First-principles data

## AsPTe₃ in C2/m, 2D sheet, 2L
PBE+D3(BJ) results
remark: doubtful
cleavage energy Ecl: 0.62 J m-2